PBEsol predicts that the (110) surface of Ca2LaY (P4mm) (5.3 Å film) has a γ_surf of 0.7 J m-2.

r²SCAN+D3(BJ) predicts that W2SnS4Se2 (Cm) has a formation energy per atom of -0.5 eV atom⁻¹.

r²SCAN gives a (100)-oriented tetragonal BaIn2Te4 surface (P4/nbm) (12.7 Å slab) a γ_surf of 0.2 J m-2.

LDA predicts that a (100)-oriented orthorhombic dicalcium plumbide surface (Pnma) (11.0 Å slab) has a VBM depth below vacuum of 2.9 eV.

r²SCAN+D3(BJ)-ATM gives Sb substituting for S (site 3 of 5) in Hf4NbS10 (C2/m) (1 in 30) (remark: doubtful: the cells may differ in a second way, such as a distortion that only some of them made, so their differences needn't come from the stated change) an energy of substitution of 2.6 eV.

BLYP predicts that a Ga_In^0 center in a sheet of ordered In0.25Ga0.75Se0.75S0.25 (32-atom supercell) has an electron affinity (EA) of 3.8 eV.

HSE06 gives Zn substituting for Hg in Mg3HgSe4 (Pmn21) (1 in 4) an energy of substitution of -1.1 eV.

PBEsol predicts that a film with its surfaces parallel to the (11-20) planes of Fe6Co (film thickness ~10 Å, {321}-oriented with respect to the parent cubic axes) has a lattice parameter a of 2.422 Å, a cell length b of 6.093 Å, an average distance from each atom to its closest neighbor of 2.380 Å and a thickness between the outermost atoms of 9.529 Å.

HISS gives the (010) surface of Ag2HgSnS3Te (Cm) (12.3 Å film) a computed VBM–CBM gap of 2.0 eV.

HSE06 gives a Mn_Ti center in beta-aluminium titanate (substituted fraction x = 1/6) an energy of substitution of 5.1 eV.

r²SCAN+SOC predicts that the (101) surface of B11 TiAg (P4/nmm) (13.5 Å film) has a work function φ of 4.1 eV.

r²SCAN gives the (10-10) surface of YbZnSn (P63mc) (11.9 Å film) (remark: doubtful) a density of states within about 0.2 eV of the Fermi energy of 2.844 states/eV per atom.

PET-OMAD-S (machine-learned potential) predicts that Y4HfN5 (I4/m) has a lowest ω_opt(Γ) (< 0 if imaginary) of 77.34 1/cm.

r²SCAN gives a (11-20)-oriented trigonal TiCo2P2 surface (P-3m1) (7.2 Å slab) a work function φ of 4.6 eV.

r²SCAN+SOC gives a Ti_Cu^0 center in monoclinic Hf2TiCu4Si4 (C2/m) (33-atom supercell, elemental reference states) (remark: doubtful: it includes the strain energy of another functional's geometry) a ΔEf of 0.7 eV.

mBEEF gives a (11-20)-oriented rhombohedral BaSrRhGe surface (R3m) (8.6 Å slab) a work function φ of 2.7 eV.